First-principles data

Compound; Space group; Functional; ε′(633 nm); Imaginary permittivity ε″ at 633 nm
Ca2MgPd2; P4/mbm; r²SCAN; -9.2; 9.3